Computed values

formula  space group  case  theory  remark  result
ZB InP  -  oxygen-silicon pair (O_P–Si_In), charge +1, spin 1/2, about Cs symmetry, nucleus: In with 4 P at 2.55 to 2.59 Å, 4.19 Å from the atom with the most spin, mean of 2 alike  HSE06  this charge is never the stable one; the isotropic part lacks core polarization  smallest-magnitude principal value of the ¹¹⁵In hyperfine tensor 58.5 MHz; intermediate-magnitude principal value of the ¹¹⁵In hyperfine tensor 59.4 MHz; ¹¹⁵In HFC tensor principal value of greatest magnitude 66.9 MHz
amorphous SiCN:H dielectric whose H atomic fraction is 21% (represented by Si₄₆N₃₂C₂₆H₂₈)  -  reaction Si-H + HCl → Si-Cl + H2 of one molecule with one Si-H bond, for a single site chosen for its low-energy transition state, bond length 1.49 Å, the Si under attack bound to 1 H and 3 C and the departing H to 1 Si  r2SCAN+rVV10  this method missed its lab check on reaction energies; the glass is a bond-switching model; this glass's gap and easiest reactions may be those of defects  change in Gibbs free energy for reaction plus byproduct release to the gas at 1 bar per gaseous species and 25 °C -0.99 eV; change in Gibbs free energy for reaction plus byproduct release to the gas at 1 bar per gaseous species and 400 °C -0.91 eV; change in Gibbs free energy for reaction plus byproduct release to the gas at 1 bar per gaseous species and 900 °C -0.82 eV
α-quartz SiO₂(10-10) at 7.6 vicinal silanol groups/nm²  -  etch step (*O)2SiF2 + Cl2(g) → (*O)SiClF2 + *OCl (Cl2 breaking the Si-O back bond; once the site has reacted with 1 HF), simulation box with 1.31 nm² in-plane area  r2SCAN+rVV10  -  μ_⊥(products adsorbed) − μ_⊥(initial surface) per cell, positive toward the vacuum 0.12 e Å
hexagonal ZrB₂ (zirconium boride)  No. 191  gallium impurity atoms dissolved, rich limits from the elemental reference phases or the onset of spontaneous vacancy formation, neglecting secondary compound phases  optB86b-vdW on r2SCAN geometries  not checked against measurements; may not be converged with the cell's size; this route is in doubt  Zr-rich equilibrium activation enthalpy of interstitial diffusion, with its most stable site as the zero of energy 10.99 eV; B-rich equilibrium activation enthalpy of interstitial diffusion, with its most stable site as the zero of energy 10.32 eV
monoclinic HfO2  P21/c  Mg on Hf's site next to W on Hf's site, in its lowest form at each charge  r²SCAN  not checked against measurements  (0/1−) thermodynamic transition level above the valence band edge 2.70 eV; shift per unit pressure of the (0/-1) defect level measured from the valence band edge, E_T − E_V 17 meV/GPa; shift per unit pressure of the (0/-1) trap depth measured from the conduction band edge, E_C − E_T -12 meV/GPa
amorphous Ga-Zn oxide (Ga:Zn = 1:5)  -  Zn atom (neighbours O at 1.93, 1.94, 2.09 and 2.19 Å; nearest metal Zn at 2.80 Å; 3.3 Å from the defect) at an O vacancy (charge +2; the missing O was bonded to 4 Zn; nearest metals Zn at 2.0 Å, Zn at 2.2 Å, Zn at 2.6 Å, Zn at 2.9 Å and Zn at 3.3 Å)  HSE06 ΔSCF on r2SCAN geometries  not checked against measurements; a learned potential made the glass; without the cell's charged background, about 0.2 eV higher per unit of positive charge  Zn 2p core-level shift (CLS) from the mean Zn binding energy in the pristine film 0.68 eV
bare Ge(100) showing the p(2×2) buckled-dimer structure  -  reaction N2H4 → NHNH2* + H* (dissociative adsorption), slab model with a 1.28 nm² lateral cell  rev-vdW-DF2//r2SCAN+rVV10  not checked against measurements  adsorption energy of the reactant before it reacts (negative values mean binding) -1.17 eV; reaction energy relative to the separated reactants -0.69 eV; reaction energy at the most stable site found, from separated reactants to product -1.03 eV
post-reactive complex for MoF₅ + SiH(CH₃)₃ → MoHF₄ + SiF(CH₃)₃ (ligand exchange, gas phase)  -  2S+1 = 2  PW6B95-D3(BJ)//ωB97X-D3(BJ)  not checked against measurements  enthalpy change from the free reactants at 298 K -98.1 kJ/mol
orthorhombic perovskite PbZrO₃  No. 55  germanium dopant on a zirconium site  HSE06  a further charge may be stable  lowest stable charge state q -2 e
Ga₂O₃ in the amorphous state  -  O atom (bonded to 3 Ga; 2.71 Å from the defect) at interstitial H (charge +1; as a hydroxyl; nearest metals Ga at 2.4 Å, Ga at 2.4 Å, Ga at 2.8 Å, Ga at 3.0 Å and Ga at 3.3 Å)  r²SCAN  such values missed their lab check; a learned potential made the glass  ¹⁷O quadrupole coupling C_Q (eQV_zz/h) 4.97 MHz; η_Q 0.52
cubic Pd  No. 225  bound vacancy–fluorine pair, F coordinated by 12 Pd, vacancy formation energy included, F from HF releasing H₂  RPBE on rescaled r2SCAN geometries  not checked against measurements; run without spin, though r2SCAN would give the crystal moments  E_sol (no ZPE) 2.87 eV; ΔE_sol (with r2SCAN ZPE correction) 2.78 eV
amorphous mixed oxide of indium, gallium and zinc in the atomic proportions 3:1:1  -  O atom (bonded to 3 In and 1 Zn; 2.74 Å from the defect) at an O vacancy (charge 0; the missing O was bonded to 2 In and 1 Ga; nearest metals In at 1.6 Å, Ga at 1.7 Å, In at 2.2 Å, In at 3.1 Å and Zn at 3.5 Å)  r²SCAN  not checked against measurements; a learned potential made the glass; with the core hole its sign may differ  initial-state O 1s core-level binding energy shift relative to the O average in the defect-free film -0.10 eV; change in the atom's initial-state O 1s binding energy on introducing the defect -0.17 eV
aqueous Ge(OH)₃-OGe(OH)₃ + F⁻ reaction (Ge–O cleavage, GeO₂ cluster model)  -  no additional explicit H2O molecules, 1 mol/L etchant, associative route  ωB97M-V/SMD//B3LYP-D4  this method missed its lab check; with so few waters the separated reactants lie too high, so the etchant seems too reactive  ΔG of the reactant complex vs. separated reactants (25 °C) -58.5 kJ/mol; relative Gibbs energy of TS1 (Ge-F formation, 25 °C, separated reactants taken as zero) -55.6 kJ/mol; Gibbs energy of the addition intermediate at 25 °C measured from the isolated reactants -79.9 kJ/mol; Gibbs energy ΔG of the post-reactive complex relative to the reactants at infinite separation (25 °C) -29.3 kJ/mol
the reaction NH3* + F* → NH2* + HF* on Al-terminated Ni2Al3(10-11)  -  -  RPBE//rev-vdW-DF2  a lower minimum lies just before the saddle  E_TS − E_IS, with the reactants adsorbed separately as the initial state 1.52 eV
surface reaction Si₂Cl₆* → SiCl₂SiCl₃* + Cl* on silicon-terminated CoSi₂(111) precovered with 1.8 PF₃/nm²  -  slab area 1.12 × 10⁻¹⁴ cm² per cell  harmonic transition-state theory on r2SCAN+rVV10//rev-vdW-DF2  the same calculation in rev-vdW-DF2 missed its lab check on clean surfaces' barriers; may be too fast, as any rise to the separated fragments isn't counted  log10(k_f/s⁻¹) at 200 °C -0.1; log10(k_f/s⁻¹) at 300 °C 2.1; log10(k_f/s⁻¹) at 400 °C 3.7; log10 of the reactive sticking coefficient at 300 °C, neglecting site blocking by the layer -9.7
zircon-type HfSiO₄  -  copper dopant on a hafnium site, charge -1, spin 1, about C2v symmetry, nucleus: O with 1 Si at 1.62 Å, 1 Cu at 2.18 Å and 1 Hf at 2.19 Å, 2.18 Å from the atom with the most spin, mean of 2 alike  HSE06  -  smallest-magnitude principal value of the ¹⁷O hyperfine tensor -18.9 MHz; intermediate-magnitude principal value of the ¹⁷O hyperfine tensor -19.4 MHz; ¹⁷O A-tensor eigenvalue of largest magnitude -35.5 MHz; core correction A_1c to the ¹⁷O Fermi-contact hyperfine coupling 4.03 MHz
reaction Ni(iPr-dad)2* → Ni(CH3CH(CH3)NCHCHNC(CH3)CH3)(iPr-dad)* + H* on Ni(111)  -  iPr-dad: 1,4-diisopropyl-1,4-diazabutadiene  rev-vdW-DF2  the barrier may be far too high, as the path may not begin at the reactant's lowest pose  length of the breaking C-H bond in the transition state 1.44 Å; ν‡ (magnitude of the imaginary frequency, fixed slab) 769 cm⁻¹; net Bader charge of the adsorbate at the transition state -0.74 e; ZPE(TS) − ZPE(reactant state) -0.21 eV
hexagonal MoP (molybdenum phosphide)  No. 187  bismuth impurity atoms dissolved, rich limits from the elemental reference phases or the onset of spontaneous vacancy formation, neglecting secondary compound phases  PBEsol on r2SCAN geometries  the same calculation in r2SCAN missed its lab check; this route is in doubt  Mo-rich equilibrium activation enthalpy of diffusion via V_Mo, with its most stable site as the zero of energy 8.92 eV; equilibrium activation energy for diffusion by the Mo vacancy mechanism, relative to its most stable site (P-rich limit) 4.54 eV
wurtzite AlN alloyed with B and La at 12.5% and 12.5% of the cation sites, respectively  -  relaxed lattice parameters and positions (zero stress), one Al₃₆B₆La₆N₄₈ SQS, no configurational averaging  HSE06 on r2SCAN+rVV10 geometries  this method missed its lab check  theoretical bandgap (counting any defect levels) 3.50 eV
second transition state in the aqueous oxidation of the Si-Si bond of SiHF2-SiH3 (a cluster model of silicon) by H2O2 with F⁻  -  3 further explicit waters, etchant at 1 mol/L, its parts already together, multistep oxidation; at this point: 3 H transfers  B3LYP-D4/C-PCM  -  length of the Si–Si bond to the leaving group 2.359 Å; magnitude of the imaginary vibrational frequency 602 cm⁻¹
bare tetragonal SrTiO3(001), SrO-ended  -  ordered monolayer of the thiol C10H5F17S (R-SH → RS* + H*, R = 1H,1H,2H,2H-perfluorodecyl, H* on a surface anion), Γ = 2.2 molecules nm⁻², 2/cell  rev-vdW-DF2  -  number of gauche defects in the tails 1 per cell; average number of molecule–surface bonds 3 per molecule; average adsorbate–substrate bond length d(F–Sr) 2.85 Å; average adsorbate–substrate bond length d(S–Sr) 3.05 Å
amorphous In-Zn oxide (In:Zn = 2:1)  -  O atom (bonded to 3 In and 1 Zn at 2.07 to 2.15 Å), defect-free, quenched sample 4  r²SCAN  such values missed their lab check; a learned potential made the glass; the sign means little, as η is near 1  ¹⁷O quadrupole coupling C_Q (eQV_zz/h) -0.54 MHz; η_Q 0.97
rhombohedral LiTaO₃ (lithium tantalum oxide)  No. 161  LiNbO₃ structure, (0001) biaxial tension, equal in-plane strains, zero out-of-plane normal stress  r²SCAN  the structure may change to another form before the highest stress; past the first instability in r2SCAN  perpendicular strain ε_⊥ at an in-plane biaxial strain of 14.5% -4.0 %; perpendicular strain ε_⊥ at an in-plane biaxial strain of 15% -4.3 %; perpendicular strain ε_⊥ at an in-plane biaxial strain of 16% -4.6 %; perpendicular strain ε_⊥ at an in-plane biaxial strain of 18% -5.8 %; perpendicular strain ε_⊥ at an in-plane biaxial strain of 20% -6.6 %; perpendicular strain ε_⊥ at an in-plane biaxial strain of 22% -7.1 %
Si-Si bond of the silicon cluster model SiH₃-SiH₃ undergoing oxidation by H₂O₂ in aqueous solution  -  concerted (one-step) oxidation with 1 M etchant and no further explicit water molecules  PBE0-D3(BJ)/SMD//B3LYP-D4  this method missed its lab check; another saddle is lower in this method  largest free energy barrier at 25 °C measured from the reactants or any preceding minimum 162.7 kJ/mol; log10 of the Eyring rate constant per bond (s⁻¹) at 25 °C and 1 M etchant -15.7
orthorhombic MoN (molybdenum nitride)  No. 62  chromium dopant on a molybdenum site  optB86b-vdW on r2SCAN geometries  not checked against measurements; the perfect host can distort, which makes this less sure  solution energy of Cr relative to bulk Cr and bulk Mo 0.13 eV
SiO₂/GaN(1-100)  -  N atom (bonded to 4 Ga at 1.95 to 1.97 Å; 3.2 Å from the defect's centre; 3.4 Å into the GaN from the interface) at an N vacancy (charge +1; 4.4 Å into the GaN from the interface) in a stack  HSE06  one small model of the interface  ground-state intrinsic atomic orbital (IAO) charge on the nitrogen atom -0.84 e
single interstitial W atom in a-Cu₅₀Zr₅₀  -  initially placed in the largest voids and relaxed, averaged over sites  r²SCAN  not checked against measurements; a learned potential made the glass; other atoms move most in some hops  solution energy at the easiest hop's saddle against bulk W 2.16 eV
Pt(MeCp)Me3 adsorbed on bare GaN(10-10)  -  coverage 1.01 × 10¹⁴ cm⁻², molecular state  r2SCAN+rVV10  partly dissociated, with a bond stretched by over 18%; at best metastable, as a reacted form is lower in r2SCAN+rVV10  energy cost of deforming the surface to its adsorbed geometry 0.79 eV; adsorbate preparation energy 2.99 eV; interaction energy of the deformed adsorbate and surface -5.40 eV; E_ads,nl (nonlocal dispersion part of the adsorption energy) -0.82 eV
neutral Si–N hydrolysis of Si(NH₂)₃-NH₂ (Si3N4 cluster model) in water  -  +6 explicit H2O, pure H2O, associative  ωB97M-V/SMD//B3LYP-D4  this method missed its lab check; ωB97M-V's Si-N barriers are far below those from measured etch rates  gas-phase electronic term ΔE‡_gas of the Gibbs energy of activation at 25 °C 77.1 kJ/mol; contribution of implicit solvation to the free energy of activation at 25 °C -56.1 kJ/mol; zero-point component ΔE_ZPE of the Gibbs activation energy at 25 °C 6.6 kJ/mol; thermal enthalpy component of the free energy barrier at 25 °C -0.2 kJ/mol; entropy correction (-TΔS) to the Gibbs activation energy at 25 °C 43.6 kJ/mol
adsorbate-free Ta(110) surface  -  ordered monolayer of the alcohol C8H18O (R-OH → RO* + ½ H2, R = octyl), Γ = 3.72 molecules nm⁻², 2/cell  rev-vdW-DF2  this kind of calculation missed its lab check  adlayer thickness from the outermost atom of the uncoated surface to that of the adsorbates, disregarding hydrogen 8.6 Å
rock-salt MgO with 4 Sc for Mg and 2 Mg vacancies in 16 formula units  -  lowest arrangement found, stress-free, space group C2/m, pseudocubic axes a ≤ b ≤ c, single domain at 0 K and fixed strain  LDA  the same calculation in r2SCAN+rVV10 missed its lab check; r2SCAN+rVV10 misses the rise in permittivity seen in real (Be,Mg)O films  average static dielectric constant 13.0; total (electronic + ionic) dielectric constant along a 13.0; static relative permittivity along the b axis 13.0; static k value in the c direction 13.0
MeOH adsorbed on fluorinated α-Al2O3(0001), with 5.1 terminal F and 5.1 bridging F per nm²  -  coverage 0.73 × 10¹⁴ cm⁻², molecular state  HSE06-D3//r2SCAN+rVV10  not checked against measurements; a bond of the surface opens  adsorption energy, negative when adsorption is favourable -1.50 eV